Computed values

Crystal; Space group; Case; Functional; Average DOS within approximately ±0.4 eV of the Fermi level [states/eV per atom]
BiSb2Te4; R-3m; v_Te[0] defect (6-fold site), 28-atom simulation cell; rVV10; 0.277